First-principles data

indium gallium aluminum antimonide (InGa2Al3Sb6) [No. 5] by GGA-PBE → mean electron effective mass 0.03 electron masses